Computed values

ScTiNi2Be18Si4 [I4/mcm]
functional: r²SCAN
incompressibility: 135 GPa

La2 Li3 O12 V4 [#131]
functional: r²SCAN
incompressibility: 185 GPa

Au1 Fe1 Pd6 [#141]
functional: r²SCAN
incompressibility: 181 GPa

TiVN2 [P2/c]
functional: r²SCAN
incompressibility: 265 GPa